Computed values

MnCo<sub>2</sub>CuN [P4/mmm, no. 123]
functional: r²SCAN
m(Mn): 3.08 μB
m(Co): 1.52 μB
m(Cu): 0.08 μB
m(N): 0.03 μB

LaAgAuSi<sub>2</sub> [I-4m2, no. 119]
functional: r²SCAN
number of electrons in occupied 5d states per La atom: 2.3
occupied La 5d band center relative to the Fermi level: -2.81 eV
number of electrons in occupied 4f states per La atom: 0.2
occupied La 4f band center relative to the Fermi level: -2.02 eV
number of electrons in occupied 4d states per Ag atom: 9.7
occupied Ag 4d band center relative to the Fermi level: -5.58 eV

Y<sub>2</sub>Fe<sub>2</sub>Si<sub>2</sub>B [C2/m, no. 12]
functional: r²SCAN
remark: With all its spins parallel, the crystal lies 29 meV per spin above this order in r2SCAN, which is far less than in the model. So its spins don't follow the model, and none of these values can be relied on
average spin moment per Fe atom including induced moments: 0.81 μB

Ag2Ga2Te3S [C2]
functional: GW (G0W0@r2SCAN)
calculated VBM–CBM gap: 1.5 eV

beryllium telluride [P-3m1, no. 164]
functional: r2SCAN+rVV10 shifted to the HSE06 gap
direct absorption edge (α = 1 μm⁻¹): 3.93 eV
calculated optical absorption onset relative to E<sub>g</sub>: 1.35 eV
direct absorption edge (α = 10 μm⁻¹): 4.44 eV
optical absorption coefficient for vertical transitions at a wavelength of 589 nm: 0.00 per μm
photovoltaic efficiency limit of a 0.5 μm film from direct optical transitions: 0.2 %

Hf2ON2 [I4/mmm]
functional: r2SCAN + spin-orbit coupling
valence-band spin splitting: 0.00 meV
valence-band spin-splitting coefficient α: 0.00 eV Å
conduction-band spin splitting Δ<sub>c</sub>: 0.00 meV
spin-splitting coefficient α<sub>CB</sub>: 0.00 eV Å

Co<sub>6</sub>Zn<sub>2</sub>CN [P4/mmm, no. 123]
functional: r2SCAN + spin-orbit coupling
m<sub>L</sub>(N) with spins along the c direction: 0.002 μB
m<sub>L</sub>(N) with spins along the a direction: 0.002 μB

Gd2Ni2Al [Immm]
functional: r²SCAN
Ni NQCC (absolute value): 18.0 MHz
highest-frequency Ni NQR line: 9.05 MHz
electric field gradient (EFG) V<sub>zz</sub> at aluminum nuclei: 1.83 ×10²¹ V/m²
Al quadrupolar asymmetry parameter η<sub>Q</sub>: 0.69
Al NQCC (absolute value): 6.48 MHz
highest-frequency Al NQR line: 1.80 MHz

Cu2Au2Ga [Cmc21]
functional: r²SCAN
formation energy from the elements: -0.1 eV atom⁻¹

TlGdS<sub>2</sub> [R-3m, no. 166]
functional: r2SCAN+rVV10
hole eff. mass (ab plane): 0.64 mₑ
c-axis hole effective mass: 0.23 mₑ

Y8Ti [I4/mmm]
functional: r²SCAN
magnetization M: 0.0 μB per atom

C<sub>8</sub>H<sub>9</sub>NO [P-1, no. 2]
functional: r2SCAN+rVV10
ΔE<sub>hull</sub>: 142 meV per atom
atomisation energy per atom: 4.93 eV atom⁻¹
ρ<sub>calc</sub>: 1.35 g/cc

PtCuZn<sub>3</sub> [C2/c, no. 15]
functional: r²SCAN
number of electrons in occupied 5d states per Pt atom: 9.4
occupied Pt 5d band center relative to the Fermi level: -3.67 eV
number of electrons in occupied 3d states per Cu atom: 9.8
occupied Cu 3d band center relative to the Fermi level: -3.24 eV
number of electrons in occupied 3d states per Zn atom: 10
occupied Zn 3d band center relative to the Fermi level: -7.76 eV

LiCa<sub>2</sub>AtO<sub>6</sub> [R-3, no. 148]
functional: r2SCAN + spin-orbit coupling
valence-band spin splitting: 0.00 meV
valence-band spin-splitting coefficient α: 0.00 eV Å
conduction-band spin splitting Δ<sub>c</sub>: 0.00 meV
spin-splitting coefficient α<sub>CB</sub>: 0.00 eV Å

Mg2In5 [P4/mbm]
functional: r²SCAN
mean Bader effective charge Q<sub>B</sub> of Mg: 1.49 e
mean Bader effective charge Q<sub>B</sub> of In: -0.60 e

BaCuAl [P2<sub>1</sub>3, no. 198]
functional: r²SCAN
L* value: 82
a*: -4
color parameter b*: 8
C* (CIELAB color): 9

YScPdZn [P4mm]
functional: r²SCAN
mean Bader effective charge Q<sub>B</sub> of Y: 1.55 e
mean Bader effective charge Q<sub>B</sub> of Sc: 1.52 e
mean Bader effective charge Q<sub>B</sub> of Pd: -1.76 e
mean Bader effective charge Q<sub>B</sub> of Zn: -1.31 e

tin(II) sulfate [P2<sub>1</sub>/c, no. 14]
functional: r²SCAN
bulk-to-shear modulus ratio: 1.31
speed of longitudinal sound waves: 2.88 km s⁻¹
transverse sound velocity: 1.77 km s⁻¹
average sound speed v<sub>avg</sub>: 1.96 km s⁻¹
Debye temperature θ<sub>D</sub>: 235 K
minimum lattice thermal conductivity κ<sub>min</sub>: 0.58 W/m-K

C<sub>8</sub>H<sub>5</sub>NO<sub>5</sub> [P2<sub>1</sub>/c, no. 14]
functional: r2SCAN+rVV10
electron DOS effective mass: 16 mₑ
conduction band effective density of states N<sub>c</sub> at 300 K: 1.5e+21 per cm³
E<sub>CB2</sub> − E<sub>CB1</sub>: 0.00 eV
hole eff. mass: 8.2 mₑ
m<sub>dh</sub>*: 11 mₑ
N<sub>V</sub> (300 K): 9.2e+20 per cm³

Li<sub>2</sub>PaF<sub>7</sub> [C2/c, no. 15]
functional: r²SCAN
electron DOS effective mass: 43 mₑ
conduction band effective density of states N<sub>c</sub> at 300 K: 7e+21 per cm³
E<sub>CB2</sub> − E<sub>CB1</sub>: 0.00 eV
hole eff. mass: 17 mₑ
m<sub>dh</sub>*: 23 mₑ
N<sub>V</sub> (300 K): 2.8e+21 per cm³

Ca<sub>4</sub>In<sub>3</sub>Al [P4/mmm, no. 123]
functional: r²SCAN
reflectance dip wavelength: 520 nm
R at the reflectance dip: 50 %

Cs<sub>3</sub>AgMn<sub>2</sub>Cl<sub>9</sub> [P-3m1, no. 164]
functional: r²SCAN
Curie temperature (Tc): 324 K
mean-field ordering temperature: 413 K
Weiss temperature: 413 K
magnon bandwidth W: 71 meV

YCuAl<sub>3</sub> [Pnma, no. 62]
functional: r²SCAN
electronic DOS at the Fermi energy: 0.27 per eV per atom

AgHgTeI [R3m, no. 160]
functional: r2SCAN+rVV10
number of electrons in occupied 4d states per Ag atom: 9.9
DOS-weighted average of E − E<sub>VBM</sub> over occupied Ag 4d states: -3.43 eV
number of electrons in occupied 5d states per Hg atom: 10
DOS-weighted average of E − E<sub>VBM</sub> over occupied Hg 5d states: -6.91 eV
number of electrons in occupied 5s states per Te atom: 1.9
DOS-weighted average of E − E<sub>VBM</sub> over occupied Te 5s states: -11.23 eV

Tl<sub>2</sub>Mn<sub>2</sub>VTe<sub>6</sub> [C2/m, no. 12]
functional: r2SCAN+rVV10
cell volume per atom: 30 Å³ per atom

(NH<sub>4</sub>)<sub>2</sub>C<sub>6</sub>O<sub>8</sub>N<sub>6</sub> [C2/m, no. 12]
functional: r2SCAN+rVV10
electron DOS effective mass: 2.3 mₑ
conduction band effective density of states N<sub>c</sub> at 300 K: 8.9e+19 per cm³
E<sub>CB2</sub> − E<sub>CB1</sub>: 0.61 eV
hole eff. mass: 1.4 mₑ
m<sub>dh</sub>*: 1.4 mₑ
N<sub>V</sub> (300 K): 4.2e+19 per cm³

ZrAt<sub>2</sub>Br [Cmcm, no. 63]
functional: r2SCAN+rVV10
ρλ along the worst axis: 295 ×10⁻¹⁶ Ω m²

CsCuCrCl<sub>6</sub> [C2, no. 5]
functional: r2SCAN+U+rVV10 shifted to the HSE06 gap
direct absorption edge (α = 1 μm⁻¹): 2.90 eV
calculated optical absorption onset relative to E<sub>g</sub>: 0.03 eV
direct absorption edge (α = 10 μm⁻¹): 3.69 eV
optical absorption coefficient for vertical transitions at a wavelength of 589 nm: 0.00 per μm
photovoltaic efficiency limit of a 0.5 μm film from direct optical transitions: 2.6 %

Fe2CoIr5 [I4/mmm]
functional: r²SCAN
formation energy from the elements: -0.1 eV atom⁻¹

C<sub>30</sub>H<sub>30</sub>O<sub>6</sub>S<sub>2</sub> [C2, no. 5]
functional: r2SCAN+rVV10
conduction-band effective mass along b: 8.2 mₑ
electron effective mass at 7° from c*: 12 mₑ
electron effective mass along a direction 7° from [100]: 26 mₑ

AgHg(BF4)F2 [P1]
functional: r2SCAN+rVV10
hole effective mass at 9° from the c axis: 16 mₑ

Nb4FeC2 [Cmcm]
functional: r²SCAN
electronic DOS at the Fermi energy: 0.44 per eV per atom